Relaxed structures from a DFT study of interstitial H near the interface of Al2O3 on In0.5Ga0.5As(110)

They can include metastable forms and reference structures, such as a clean host or a free molecule. Learned potentials proposed many of the starting structures, and made any amorphous part.

A periodic cell (Al60As54Ga30H5In24O90, charge -1), relaxed in r2SCAN:
263
Lattice="11.849 0 0 0 12.4576 0 0.4713 -0.3127 30.4117" pbc="T T T"
As 1.644 4.133 0.12
As 1.595 8.258 0.155
As 7.366 8.27 0.166
As 1.622 0.006 0.298
As 7.809 4.157 0.429
Ga 3.064 6.218 0.456
Ga 9.067 1.913 0.653
Ga 8.896 6.462 0.667
Ga 8.934 10.04 0.729
Ga 2.716 10.313 0.793
As 7.718 12.291 0.787
Ga 2.762 2.113 0.857
H 8.518 12.311 2.074
In 0.234 4.127 2.355
In 0.274 8.231 2.434
In 6.07 4.196 2.469
As 4.393 6.189 2.548
As 10.45 6.2 2.545
In 6.049 8.214 2.451
In 0.174 12.378 2.508
As 10.474 2.045 2.624
As 4.444 2.123 2.618
As 4.389 10.256 2.575
As 10.452 10.26 2.631
In 5.825 12.396 2.686
As 7.663 8.245 4.539
As 7.586 -0.044 4.644
Ga 8.925 2.075 4.609
As 1.683 4.111 4.589
As 7.609 4.158 4.578
Ga 9.047 6.188 4.624
As 1.74 8.214 4.612
Ga 8.997 10.332 4.647
As 1.751 12.379 4.632
Ga 3.063 2.055 4.709
Ga 3.121 6.148 4.659
Ga 3.095 10.285 4.693
As 10.283 2.023 6.628
In 6.118 8.208 6.649
In 11.939 -0.049 6.665
In 0.112 4.046 6.721
In 6.06 4.09 6.717
As 4.479 6.176 6.712
As 10.377 6.15 6.71
In 0.119 8.228 6.679
As 4.528 10.264 6.689
As 10.37 10.315 6.697
In 6.047 -0.064 6.774
As 4.445 2.018 6.762
Ga 3.167 10.264 8.746
H 2.335 11.56 8.736
As 7.659 -0.045 8.833
As 0.891 1.139 8.781
Ga 9.045 2.03 8.807
Ga 3.051 2.161 8.823
As 7.654 4.092 8.807
As 1.756 4.28 8.769
Ga 9.024 6.169 8.801
Ga 3.094 6.285 8.761
As 7.672 8.239 8.766
As 1.72 8.291 8.753
Ga 9.011 10.334 8.771
In 11.972 4.029 10.823
As 4.474 6.175 10.809
In 11.976 8.234 10.84
As 4.529 10.266 10.799
As 10.357 10.311 10.839
In 6.036 -0.06 10.904
In 11.93 -0.05 10.889
As 4.441 2.012 10.889
In 6.048 4.083 10.892
As 10.385 6.141 10.887
In 6.105 8.206 10.871
As 10.274 2.031 10.985
Ga 3.104 6.153 12.846
Ga 3.181 10.289 12.843
Ga 8.913 10.362 12.849
As 1.78 -0.114 12.899
As 1.753 4.071 12.92
As 1.756 8.24 12.898
As 7.563 -0.015 13.031
Ga 3.113 1.997 12.989
Ga 8.899 2.074 13.005
Ga 9.002 6.162 12.958
As 7.639 8.226 12.98
As 7.549 4.149 13.057
In 11.863 -0.111 14.83
In 11.942 8.316 14.929
As 10.272 10.292 14.853
As 4.55 10.375 14.895
As 10.444 2.041 14.969
In 12.05 4.083 15.023
As 4.342 6.17 14.984
As 10.44 6.155 14.995
In 5.992 8.205 15.039
As 4.439 1.985 15.154
In 5.955 4.099 15.162
In 6.215 -0.025 15.318
Ga 2.59 6.465 16.692
Ga 2.987 10.303 16.75
As 1.58 -0.091 16.934
Ga 8.927 10.271 16.915
Ga 2.794 2.018 17.011
As 7.909 3.836 16.993
Ga 9.02 6.023 16.997
As 7.575 8.06 17.166
As 1.343 8.479 17.162
Ga 9.582 1.784 17.274
As 1.497 4.253 17.325
As 7.814 -0.017 17.444
H 3.942 10.415 18.012
H 7.221 3.958 18.343
O 3.582 6.634 18.325
O 10.336 9.974 18.281
O 10.799 2.795 18.454
O 3.408 1.431 18.903
O 9.979 5.526 18.859
O 10.465 0.461 19.056
O 4.978 4.051 19.13
Al 11.338 4.409 19.07
Al 10.994 11.327 19.194
Al 2.11 0.13 19.288
Al 3.782 5.268 19.389
Al 3.869 7.833 19.576
Al 7.048 8.423 19.608
O 5.17 9.011 19.577
Al 9.747 9.087 19.717
O 8.052 9.854 19.68
O 0.797 11.164 19.74
O 8.773 7.645 19.885
Al 11.169 1.801 19.959
Al 4.027 2.667 19.991
O 6.271 11.546 20.067
O 2.78 4.064 20.239
O 1.111 1.347 20.276
Al 9.009 6.01 20.253
Al 4.858 10.597 20.326
O 3.206 11.274 20.265
O 5.94 2.283 20.408
Al 6.248 4.001 20.377
O 0.729 5.698 20.424
O 2.311 8.357 20.358
O 7.352 5.374 20.539
O 4.523 6.478 20.518
Al 1.895 10.098 20.544
O 10.961 3.593 20.736
O 11.295 8.527 20.666
Al 6.32 0.659 20.752
O 10.073 10.725 20.76
Al 8.108 11.182 20.755
Al 0.8 7.386 20.901
O 8.05 0.508 21.109
O 6.698 7.929 21.386
Al 1.663 4.599 21.497
Al 5.941 6.301 21.601
O 10.677 1.181 21.696
O 3.556 2.129 21.681
Al 1.865 1.77 21.802
O 5.449 4.478 21.912
O 9.835 5.913 21.876
Al 11.183 9.936 21.968
O 5.254 0.398 22.079
O 4.979 10.167 22.103
Al 9.016 1.389 22.232
Al 10.226 4.181 22.243
O 1.192 9.951 22.159
O 7.763 10.465 22.387
O 1.146 3.184 22.534
Al 6.459 9.237 22.54
O 8.754 3.125 22.605
O 2.627 5.423 22.723
O 0.577 7.072 22.717
O 1.424 0.482 22.967
Al 4.831 1.957 22.999
Al 10.635 7.137 23.003
Al 11.477 0.406 23.063
O 5.202 6.575 23.172
O 10.421 8.865 23.174
Al 4.763 11.589 23.235
Al 4.327 5.009 23.335
O 11.038 11.226 23.295
O 8.942 0.419 23.714
O 11.138 4.368 23.732
Al 1.971 9.649 23.719
O 2.899 8.167 23.826
O 6.459 1.949 23.893
Al 1.968 6.606 23.919
Al 7.961 11.364 23.941
Al 7.605 3.285 24.107
O 4.283 3.402 24.053
O 3.214 10.879 24.14
O 4.098 0.717 24.162
O 6.141 8.721 24.176
O 6.263 11.667 24.188
Al 0.476 2.978 24.315
O 11.19 1.539 24.378
Al 4.534 7.634 24.404
Al 2.354 0.549 24.495
O 6.943 4.746 24.642
O 10.135 6.702 24.627
Al 10.718 10.02 24.592
O 3.602 6.014 24.913
O 0.699 9.662 24.909
O 2.072 2.223 24.967
O 8.862 10.25 24.952
Al 9.509 1.258 25.233
Al 6.007 0.643 25.28
O 8.83 2.903 25.346
Al 11.242 5.322 25.272
O 0.912 6.387 25.394
Al 3.7 2.78 25.59
O 12.102 3.828 25.874
Al 6.56 8.505 25.896
O 2.059 -0.214 26.049
O 7.728 0.452 25.964
Al 3.335 11.02 25.981
O 7.532 7.008 26.066
O 4.828 8.168 26.125
Al 9.283 7.025 26.161
O 5.029 1.796 26.34
Al 6.863 5.305 26.274
O 4.946 11.464 26.305
O 10.776 10.317 26.361
Al 3.786 5.6 26.646
O 2.998 3.978 26.749
O 10.201 5.636 26.766
O 2.529 9.699 26.822
Al 0.658 9.941 26.765
Al 8.99 10.092 26.783
O 10.094 1.404 26.881
O 7.142 9.814 26.922
O 5.383 5.425 27.063
Al 1.187 6.815 27.142
Al 8.996 3.044 27.15
Al 1.33 3.661 27.283
O 9.459 8.366 27.285
O 2.906 6.955 27.431
O 7.746 4.307 27.471
Al 3.744 8.557 27.521
O 12.15 8.273 27.573
Al 7.934 0.336 27.732
Al 5.768 10.732 27.695
Al 1.769 0.301 27.847
O 0.954 1.957 27.821
O 0.745 5.273 27.952
O 0.504 11.438 27.958
O 9.085 11.458 27.976
Al 4.976 1.212 28.09
O 3.415 0.538 28.233
Al 11.096 1.842 28.245
O 6.294 -0.125 28.3
O 8.044 1.99 28.266
O 10.416 3.494 28.312
Al 10.861 5.2 28.359
O 4.745 9.58 28.479
Al 10.673 8.247 28.628
Al 10.732 11.471 28.792
Al 6.962 3.327 28.851
O 5.437 2.582 29.02
O 10.518 6.601 29.35
O 10.707 0.693 29.498
O 10.59 9.806 29.49
H 4.606 5.918 29.717

A periodic cell (Al60As54Ga30H5In24O90, net moment 1 μB), relaxed in r2SCAN:
263
Lattice="11.849 0 0 0 12.4576 0 0.4713 -0.3127 30.4117" pbc="T T T"
As 1.651 4.13 0.107
As 1.632 8.244 0.156
As 7.357 8.274 0.156
As 1.636 12.445 0.286
As 7.817 4.156 0.422
Ga 3.088 6.195 0.457
Ga 9.067 1.91 0.644
Ga 8.893 6.468 0.651
Ga 8.934 10.037 0.718
Ga 2.773 2.105 0.826
Ga 2.745 10.307 0.778
As 7.724 12.29 0.79
H 8.532 12.3 2.072
In 0.227 4.137 2.324
In 0.284 8.236 2.41
In 6.036 8.209 2.43
In 6.115 4.175 2.483
As 10.453 6.215 2.53
In 0.181 12.364 2.477
As 10.496 2.034 2.615
As 4.454 2.127 2.597
As 4.42 6.163 2.554
As 4.402 10.268 2.583
As 10.447 10.25 2.626
In 5.841 12.409 2.684
As 1.697 4.135 4.549
As 7.609 8.216 4.541
As 1.749 -0.044 4.609
Ga 9.01 2.017 4.633
As 7.699 4.117 4.577
Ga 3.133 6.168 4.646
Ga 9.057 6.192 4.605
As 1.743 8.229 4.602
Ga 8.953 10.284 4.615
Ga 3.077 2.086 4.677
Ga 3.075 10.311 4.674
As 7.6 12.4 4.655
In 0.128 4.098 6.647
In 11.883 12.35 6.584
As 10.373 2.018 6.709
As 4.501 2.087 6.706
In 6.123 4.133 6.673
As 4.473 6.165 6.712
As 10.372 6.166 6.702
In 0.115 8.241 6.657
In 6.065 8.242 6.668
As 4.47 10.328 6.707
As 10.306 10.279 6.659
In 6.048 -0.028 6.772
Ga 3.094 10.173 8.749
As 7.657 -0.046 8.83
H 2.331 0.84 8.793
Ga 9.024 2.024 8.802
Ga 3.24 2.282 8.827
As 7.666 4.099 8.801
As 1.686 4.16 8.768
Ga 3.085 6.162 8.761
Ga 9.029 6.172 8.799
As 1.697 8.173 8.751
As 7.651 8.237 8.763
Ga 9.002 10.321 8.768
As 1.368 11.89 8.765
As 4.468 6.169 10.808
In 6.057 8.244 10.848
As 4.48 10.335 10.777
In 6.041 -0.015 10.901
As 10.371 2.029 10.888
As 4.499 2.089 10.946
In 6.115 4.136 10.925
In 11.991 4.091 10.894
As 10.381 6.163 10.892
In 11.973 8.253 10.857
As 10.296 10.281 10.869
In 11.884 -0.106 10.952
Ga 3.164 10.325 12.848
As 1.777 -0.072 12.917
Ga 3.12 6.183 12.863
As 1.761 8.265 12.903
Ga 8.873 10.324 12.874
As 7.586 -0.013 13.013
Ga 3.126 2.035 13.019
Ga 8.99 2.027 12.974
As 1.766 4.106 12.958
As 7.646 4.122 13.047
Ga 9.02 6.181 12.978
As 7.591 8.206 12.971
In 11.867 -0.108 14.863
As 10.267 10.299 14.856
As 4.582 10.398 14.861
As 10.463 2.049 14.976
In 12.044 4.108 15.049
As 4.37 6.16 14.983
As 10.453 6.191 15.015
In 11.962 8.347 14.952
In 6.004 4.089 15.135
In 5.988 8.21 15.056
As 4.452 2.002 15.164
In 6.236 0.001 15.309
Ga 2.613 6.467 16.695
Ga 3.049 10.344 16.739
As 1.611 -0.079 16.926
Ga 8.923 10.276 16.922
Ga 2.801 2.042 17.026
As 7.924 3.846 16.99
Ga 9.024 6.036 17.015
As 7.573 8.072 17.17
As 1.409 8.516 17.156
Ga 9.592 1.784 17.299
As 1.501 4.27 17.331
As 7.813 -0.009 17.441
H 4.028 10.493 17.975
H 7.184 3.986 18.306
O 3.591 6.635 18.331
O 10.33 9.984 18.284
O 10.813 2.817 18.454
O 3.402 1.444 18.904
O 9.977 5.543 18.861
O 10.466 0.481 19.037
O 4.981 4.058 19.139
Al 11.342 4.433 19.093
Al 10.981 11.34 19.202
Al 2.103 0.136 19.291
Al 3.789 5.275 19.404
Al 3.86 7.838 19.586
Al 7.038 8.435 19.614
O 5.158 9.018 19.574
Al 9.738 9.096 19.72
O 8.046 9.866 19.68
O 0.788 11.176 19.732
O 8.762 7.655 19.881
Al 11.167 1.816 19.963
Al 4.025 2.675 19.997
O 6.265 11.556 20.067
O 2.776 4.074 20.239
O 3.195 11.273 20.25
O 1.107 1.357 20.276
Al 9 6.021 20.257
Al 4.851 10.606 20.322
O 5.936 2.29 20.416
Al 6.245 4.006 20.395
O 0.71 5.695 20.417
O 2.296 8.358 20.357
O 7.347 5.381 20.54
O 4.516 6.489 20.532
Al 1.88 10.101 20.537
O 10.944 3.599 20.741
O 11.285 8.535 20.663
Al 6.312 0.665 20.76
O 10.066 10.737 20.761
Al 8.097 11.189 20.762
Al 0.785 7.387 20.901
O 8.044 0.516 21.108
O 6.69 7.939 21.388
Al 1.658 4.605 21.5
Al 5.936 6.311 21.611
O 10.669 1.184 21.691
O 3.548 2.138 21.683
Al 1.857 1.777 21.804
O 5.445 4.488 21.921
O 9.826 5.923 21.877
Al 11.173 9.945 21.972
O 5.24 0.403 22.081
O 4.97 10.176 22.099
Al 9.009 1.396 22.233
Al 10.211 4.189 22.248
O 1.182 9.96 22.155
O 7.754 10.473 22.392
O 1.137 3.192 22.533
Al 6.448 9.246 22.544
O 8.742 3.131 22.607
O 2.621 5.432 22.723
O 0.565 7.074 22.713
O 1.416 0.489 22.967
Al 4.821 1.964 23.003
Al 10.624 7.145 23.005
Al 11.468 0.413 23.063
O 5.196 6.585 23.181
O 10.412 8.873 23.175
Al 4.753 11.594 23.237
Al 4.321 5.019 23.344
O 11.028 11.234 23.298
O 8.933 0.426 23.715
O 11.128 4.377 23.732
Al 1.96 9.657 23.716
O 2.887 8.175 23.827
O 6.448 1.955 23.895
Al 1.959 6.613 23.919
Al 7.95 11.373 23.948
Al 7.593 3.291 24.11
O 4.273 3.409 24.056
O 3.204 10.885 24.138
O 4.089 0.725 24.167
O 6.128 8.734 24.18
O 6.251 11.673 24.192
Al 0.466 2.986 24.315
O 11.18 1.548 24.376
Al 4.522 7.645 24.408
Al 2.345 0.557 24.495
O 6.929 4.75 24.648
O 10.123 6.709 24.628
Al 10.708 10.028 24.596
O 3.592 6.022 24.916
O 0.689 9.671 24.91
O 2.061 2.23 24.969
O 8.853 10.257 24.956
Al 9.502 1.266 25.233
Al 5.997 0.652 25.28
O 8.82 2.909 25.349
Al 11.23 5.33 25.272
O 0.902 6.394 25.394
Al 3.691 2.786 25.592
O 12.09 3.836 25.874
Al 6.549 8.513 25.898
O 2.053 -0.208 26.048
O 7.717 0.457 25.964
Al 3.325 11.02 25.976
O 7.519 7.014 26.068
O 4.816 8.178 26.13
Al 9.27 7.031 26.159
O 5.022 1.804 26.345
Al 6.85 5.312 26.279
O 4.931 11.468 26.314
O 10.767 10.322 26.367
Al 3.777 5.607 26.648
O 2.99 3.985 26.75
O 10.189 5.643 26.766
O 2.518 9.706 26.826
Al 0.649 9.948 26.766
Al 8.978 10.099 26.785
O 10.084 1.408 26.883
O 7.131 9.82 26.928
O 5.372 5.432 27.073
Al 1.179 6.821 27.141
Al 8.984 3.05 27.152
Al 1.321 3.669 27.277
O 9.447 8.371 27.285
O 2.897 6.961 27.435
O 7.733 4.312 27.477
Al 3.733 8.564 27.525
O 12.144 8.279 27.578
Al 7.92 0.34 27.731
Al 5.755 10.736 27.701
Al 1.76 0.314 27.831
O 0.943 1.967 27.821
O 0.736 5.278 27.953
O 0.495 11.453 27.958
O 9.074 11.464 27.981
Al 4.966 1.218 28.091
O 3.397 0.562 28.244
Al 11.085 1.85 28.243
O 6.282 -0.12 28.306
O 8.033 1.994 28.268
O 10.403 3.501 28.314
Al 10.851 5.206 28.354
O 4.732 9.586 28.492
Al 10.664 8.254 28.62
Al 10.723 11.479 28.787
Al 6.949 3.33 28.85
O 5.427 2.581 29.035
O 10.51 6.607 29.351
O 10.698 0.705 29.505
O 10.585 9.811 29.488
H 4.64 5.893 29.73

A periodic cell (Al60As54Ga30H5In24O90, charge -1), relaxed in r2SCAN:
263
Lattice="11.849 0 0 0 12.4576 0 0.4713 -0.3127 30.4117" pbc="T T T"
As 1.677 4.128 0.081
As 7.341 8.275 0.146
As 1.604 8.268 0.157
As 1.661 0.047 0.269
As 7.808 4.158 0.429
Ga 3.073 6.224 0.456
Ga 9.045 1.908 0.665
Ga 8.869 6.471 0.664
Ga 8.903 10.044 0.722
Ga 2.716 10.337 0.782
As 7.687 12.298 0.781
Ga 2.857 2.143 0.891
H 8.458 12.299 2.085
In 0.21 4.15 2.275
In 0.254 8.243 2.415
In 6.039 8.237 2.432
In 0.146 12.374 2.423
In 6.041 4.109 2.45
As 4.432 6.186 2.538
As 10.422 6.216 2.542
As 10.475 2.05 2.628
As 4.404 10.294 2.56
As 10.42 10.261 2.621
In 5.753 0.052 2.652
As 4.326 2.174 2.786
As 1.645 4.208 4.504
As 7.564 -0.045 4.615
Ga 8.96 2.032 4.647
As 7.633 4.125 4.566
Ga 3.113 6.177 4.607
Ga 9.015 6.194 4.625
As 1.722 8.224 4.596
As 7.616 8.254 4.556
Ga 3.065 10.287 4.643
Ga 8.969 10.336 4.647
As 1.678 12.303 4.558
Ga 2.561 2.047 5.307
H 1.513 2.041 6.561
In 0.109 4.096 6.632
In 11.926 8.26 6.647
In 0.123 -0.027 6.661
As 10.325 2.026 6.705
In 6.066 4.118 6.68
As 4.434 6.166 6.7
As 10.342 6.178 6.718
In 6.036 8.239 6.663
As 4.446 10.324 6.696
As 10.339 10.351 6.703
In 6.051 -0.058 6.752
As 4.497 2.035 6.822
As 1.685 8.258 8.735
Ga 3.059 10.328 8.747
As 1.708 -0.053 8.771
As 7.635 -0.053 8.836
Ga 3.077 2.042 8.838
Ga 8.991 2.027 8.786
As 1.684 4.113 8.765
As 7.634 4.105 8.797
Ga 3.046 6.177 8.753
Ga 8.995 6.184 8.794
As 7.626 8.249 8.765
Ga 8.991 10.326 8.765
In 11.965 -0.051 10.848
As 4.439 6.167 10.801
In 6.036 8.235 10.842
In 11.965 8.26 10.839
As 4.463 10.323 10.783
As 10.347 10.331 10.832
In 6.02 -0.031 10.905
As 4.42 2.03 10.938
As 10.355 2.029 10.876
In 6.035 4.092 10.879
In 11.971 4.095 10.869
As 10.367 6.173 10.881
Ga 3.147 10.324 12.848
Ga 8.909 10.352 12.841
As 1.746 -0.085 12.924
Ga 8.978 2.032 12.95
As 1.75 4.09 12.95
Ga 3.099 6.169 12.857
Ga 8.992 6.173 12.949
As 7.605 8.23 12.948
As 1.748 8.257 12.897
As 7.582 -0.012 13.009
Ga 3.106 2.005 13.032
As 7.6 4.112 13.001
In 11.847 -0.112 14.864
In 11.946 8.327 14.937
As 10.259 10.29 14.855
As 4.567 10.394 14.867
As 10.448 2.05 14.967
In 12.039 4.102 15.04
As 4.371 6.163 14.972
As 10.429 6.174 14.995
In 5.996 8.216 15.034
In 5.998 4.085 15.112
As 4.448 1.996 15.171
In 6.235 -0.008 15.306
Ga 2.616 6.459 16.688
Ga 3.024 10.324 16.738
As 1.599 -0.086 16.933
Ga 8.922 10.272 16.922
Ga 2.799 2.03 17.027
As 7.914 3.849 16.981
Ga 9.019 6.035 17.005
As 1.386 8.492 17.148
As 7.568 8.067 17.169
Ga 9.575 1.797 17.283
As 1.498 4.262 17.329
As 7.814 -0.011 17.444
H 3.99 10.45 17.987
H 7.164 3.986 18.291
O 3.591 6.629 18.329
O 10.332 9.975 18.285
O 10.805 2.802 18.455
O 3.405 1.435 18.909
O 9.977 5.531 18.863
O 10.466 0.465 19.054
O 4.982 4.049 19.144
Al 11.338 4.417 19.088
Al 10.986 11.328 19.204
Al 2.105 0.129 19.295
Al 3.788 5.267 19.401
Al 3.865 7.831 19.583
Al 7.042 8.425 19.616
O 5.163 9.012 19.579
Al 9.743 9.086 19.721
O 8.049 9.856 19.682
O 0.792 11.164 19.74
O 8.766 7.644 19.887
Al 11.167 1.803 19.966
Al 4.025 2.667 20.003
O 6.268 11.547 20.071
O 2.778 4.066 20.241
O 1.109 1.349 20.282
Al 9.005 6.009 20.261
Al 4.855 10.598 20.331
O 3.2 11.266 20.257
O 5.939 2.28 20.42
Al 6.245 3.998 20.4
O 0.719 5.689 20.424
O 2.302 8.351 20.357
O 7.35 5.37 20.544
O 4.52 6.48 20.529
Al 1.888 10.092 20.544
O 10.949 3.59 20.742
O 11.294 8.527 20.662
Al 6.315 0.655 20.767
O 10.069 10.723 20.764
Al 8.103 11.179 20.764
Al 0.792 7.38 20.906
O 8.046 0.506 21.115
O 6.693 7.93 21.391
Al 1.662 4.597 21.505
Al 5.936 6.303 21.613
O 10.673 1.177 21.699
O 3.549 2.132 21.689
Al 1.858 1.768 21.812
O 5.446 4.481 21.924
O 9.833 5.91 21.882
Al 11.18 9.933 21.973
O 5.236 0.392 22.081
O 4.973 10.165 22.105
Al 9.013 1.387 22.238
O 1.19 9.947 22.161
Al 10.222 4.177 22.256
O 7.76 10.462 22.392
O 1.138 3.185 22.538
Al 6.453 9.238 22.549
O 8.749 3.122 22.61
O 2.625 5.423 22.727
O 0.572 7.065 22.718
O 1.418 0.478 22.973
Al 4.822 1.952 23.011
Al 10.632 7.131 23.014
Al 11.47 0.403 23.071
O 5.198 6.576 23.183
O 10.416 8.86 23.173
Al 4.752 11.585 23.244
O 11.034 11.221 23.297
Al 4.324 5.01 23.351
O 8.943 0.414 23.717
O 11.133 4.365 23.745
Al 1.967 9.648 23.726
O 2.894 8.165 23.829
O 6.454 1.943 23.89
Al 1.964 6.604 23.926
Al 7.958 11.362 23.95
Al 7.597 3.279 24.113
O 4.278 3.4 24.061
O 3.208 10.877 24.149
O 4.09 0.712 24.169
O 6.134 8.723 24.183
O 6.26 11.665 24.184
Al 0.474 2.976 24.333
O 11.185 1.538 24.384
Al 4.528 7.636 24.414
Al 2.344 0.543 24.506
O 6.937 4.743 24.643
O 10.132 6.7 24.636
Al 10.713 10.014 24.596
O 3.595 6.012 24.919
O 0.691 9.653 24.912
O 2.069 2.22 24.967
O 8.857 10.241 24.952
Al 9.504 1.254 25.24
Al 6 0.632 25.287
O 8.824 2.898 25.35
Al 11.241 5.319 25.287
O 0.907 6.388 25.399
Al 3.695 2.778 25.599
O 12.106 3.827 25.89
Al 6.556 8.504 25.903
O 7.728 0.442 25.962
Al 3.33 11.027 25.997
O 2.041 -0.22 26.057
O 7.528 7.007 26.067
O 4.823 8.168 26.133
Al 9.279 7.024 26.168
O 5.034 1.8 26.338
Al 6.859 5.304 26.276
O 4.95 11.463 26.298
O 10.771 10.32 26.36
Al 3.779 5.598 26.655
O 2.993 3.976 26.757
O 10.193 5.633 26.773
O 2.524 9.7 26.827
Al 0.652 9.945 26.77
Al 8.987 10.092 26.786
O 10.088 1.401 26.888
O 7.139 9.815 26.925
O 5.378 5.425 27.061
Al 1.181 6.82 27.15
Al 8.994 3.047 27.155
Al 1.329 3.662 27.316
O 9.455 8.367 27.288
O 2.9 6.956 27.435
O 7.744 4.311 27.472
Al 3.738 8.559 27.529
O 12.143 8.277 27.578
Al 7.936 0.337 27.732
Al 5.766 10.736 27.696
O 0.949 1.95 27.831
Al 1.765 0.293 27.879
O 0.735 5.283 27.96
O 0.494 11.431 27.969
O 9.082 11.457 27.98
Al 4.979 1.217 28.088
O 3.425 0.524 28.201
O 6.294 -0.121 28.298
Al 11.091 1.838 28.253
O 8.037 1.992 28.262
O 10.415 3.493 28.314
Al 10.852 5.202 28.369
O 4.74 9.588 28.48
Al 10.667 8.25 28.634
Al 10.725 11.47 28.804
Al 6.959 3.331 28.853
O 5.431 2.592 29.012
O 10.508 6.605 29.355
O 10.699 0.693 29.509
O 10.58 9.806 29.498
H 4.614 5.948 29.716
